Computed values

Within HSE06, wurtzite ammonium fluoride is found to have a calculated smallest direct gap of 8.08 eV, a theoretical density of 1.01 g/cm³ and a decomposition energy (negative if stable) of -43 meV atom⁻¹. Measurements on it find a density of 1.015 g/cm³ (solid, printed as specific gravity).
GdRh6SnB2 (P4/mmm, no. 123) was studied in r2SCAN, where its E_form equals -0.6 eV atom⁻¹.
Within r²SCAN+U, Ac2NiMnO6 (Fm-3m, no. 225) is found to have an electron effective mass in the lightest direction of 0.73 m_e, a heaviest principal electron mass of 0.73 m_e, a m*_DOS,e of 1.00 m_e, an energy separation to the next conduction band at the CBM of 1.92 eV, a closest approach in energy of the next band to the lowest conduction band in the vicinity of the CBM of 1.72 eV and a hole effective mass in the lightest direction of 0.69 m_e.
Na2AgCoF6 (P21/c, no. 14) was studied in r2SCAN, where its calculated smallest direct gap equals 2.21 eV.
ScMnRh2 (Fm-3m, no. 225) was studied in PBE, where its net spin moment equals 1.1 Bohr magnetons per atom.
MgBe2P2 (P-3m1, no. 164) was studied in r2SCAN, where its bulk modulus equals 94 GPa, its shear modulus equals 64 GPa and its Young's modulus E equals 157 GPa.
Cs2PbAs2 (Ibam, no. 72) was studied in r²SCAN+rVV10, where its E_form equals -0.5 eV atom⁻¹.
Within r2SCAN, Ce2ThN (P4/nmm, no. 129) is found to have a B_0 of 67 GPa.
Within r2SCAN, KPt2Ge2 (I4/mmm, no. 139) is found to have a theoretical density of 8.46 g/cm³, a cohesive energy of the solid of 4.47 eV atom⁻¹ and a DOS at the Fermi level of 0.59 per eV per atom.
calcite-type VBO3 (R-3c) was studied in r²SCAN+rVV10, where its E_form equals -2.7 eV atom⁻¹.
Within HSE06, Rb2AuAlAs2 (P42/m, no. 84) is found to have a calculated bandgap energy of 2.0 eV.
Ba2MnO4F2·H2O (P-421m) (double counting: following, kelvin: 600) was studied in PBEsol+DMFT at 600 K, paramagnetic, where its paramagnetic DFT+DMFT gap equals 0.0 eV, its ratio of the DMFT effective mass to the band mass equals 1.8, its DMFT Sommerfeld coefficient per mole of formula units equals 67.9 mJ/(mol K²), its maximum persistent local magnetic moment along one axis in the paramagnetic state (DMFT) equals 1.0 μB and its largest single-axis instantaneous local moment from dynamical mean-field theory equals 1.93 μB.
La2CrO2I4 (P-1, no. 2) was studied in r²SCAN+U, where its maximum local magnetic moment equals 3.04 μB, its volume magnetization μ_0M equals 0.00 T and its E(lowest non-FM order) − E(FM) equals -3 meV per magnetic atom.
KVCl3 (P-1, no. 2) was studied in r²SCAN+U, where its E_form equals -1.9 eV atom⁻¹. Experiment gives KVCl3 (phase not stated) a formation enthalpy of -235.1 kcal/mol.
SrIr2B2 (Fddd, no. 70) was studied in PBE, where its B_0 equals 167 GPa.
SrLaNiO4 (Cmcm, no. 63) was studied in r2SCAN, where its cell volume per atom equals 13 Å^3/atom.
Within r²SCAN+U, molybdenum ferrite (Fe2MoO4) (I41/a, no. 88) is found to have a maximum local magnetic moment of 3.44 μB, a volume magnetization μ_0M of 0.86 T and an E(lowest non-FM order) − E(FM) of -98 meV per magnetic atom. In the lab, Fe2MoO4 (inverse spinel, Fd-3m) shows a saturation moment per atom of 0.0257 μB (0 K).
Within PBE, MgMnO2(OH)2 (C2/c) is found to have a maximum local magnetic moment of 2.39 μB, a volume magnetization μ_0M of 0.00 T and an E(lowest non-FM order) − E(FM) of -11 meV per magnetic atom.
Mn3Ge (Pm-3n, no. 223) was studied in r2SCAN, where its E_form equals -0.1 eV atom⁻¹.
AgBaLaTe3 (Cmcm) was studied in PBE, where its calculated bandgap energy equals 1.1 eV.
Within r2SCAN, Sc2MgCu2 (P4/mbm) is found to have a theoretical density of 4.40 g/cm³, a decomposition energy (negative if stable) of -6 meV atom⁻¹, a cohesive energy of the solid of 3.74 eV atom⁻¹ and a DOS at the Fermi level of 1.01 per eV per atom.
Ni3GeAs5 (Pmn21, no. 31) was studied in r2SCAN, where its cell volume per atom equals 16 Å^3/atom.
Within r2SCAN, TiCr2 (I4/mmm) is found to have an E_form of 0.1 eV atom⁻¹.
Within r²SCAN with spin-orbit coupling, defect chalcopyrite zinc aluminum telluride is found to have an energy separation between the valence-band maximum and the split-off band in r2SCAN of 0.807 eV, a valence-band-edge spin splitting calculated with r²SCAN of 0.000 meV, a valence-band-edge Rashba constant calculated with r²SCAN of 0.03 eV Å, a spin splitting at the bottom of the conduction band with the r2SCAN meta-GGA of 4 meV and a r2SCAN Rashba coefficient α_R at the CBM of 0.18 eV Å.